## amorphous Ga-Zn oxide (Ga:Zn = 1:5), O atom (of a hydroxyl; neighbours Zn at 1.97 Å (which has 4 O), Zn at 1.98 Å (4 O), Zn at 2.46 Å (5 O); H at 0.971 Å; 0.97 Å from the defect) at interstitial H (charge +1; as a hydroxyl; nearest metals Zn at 2.3 Å, Zn at 2.3 Å, Zn at 2.5 Å, Zn at 2.6 Å and Zn at 2.6 Å)
LAK ΔSCF on r2SCAN geometries results
remark: a learned potential made the glass; without the cell's charged background, about 0.2 eV higher per unit of positive charge
oxygen 1s core-level binding energy minus its mean value in the film without defects: 1.28 eV

## zincblende GaP (F4̄3m), Rh_Ga
G0W0@r2SCAN + r2SCAN relaxation energies results
remark: less sure for a partly filled d or f shell; a charge may not be stable; not converged with the cell's size; not checked against measurements
(2+/1+) defect level above the top of the valence band: 0.09 eV